DFT results

compound; case; functional; remark; stacking energy relative to AcB CbA [meV per unit cell]; interlayer spacing d (between the facing atomic planes) [angstrom]
bilayer of SnSSe (S-Sn-Se from the bottom) on SnSSe (Se-Sn-S from the bottom) in AcB AcB stacking; sites lettered from the bottom, anions in capitals; optB86b-vdW; "not checked against measurements; sensitive to the choice of valence shells"; -25.62; 2.823